powellite (CaMoO4), (001) biaxial strain, ε = -2%; SCAN; strain energy Es: 6.440 meV/atom; avg. in-plane stress (+ = tension): -4.100 GPa
Sr2PbO4-type Cd2SnO4, shear strain of +1.2% between the [001] and [010] directions; PBEsol; strain energy Es: 0.298 meV/atom; shear stress: 0.630 GPa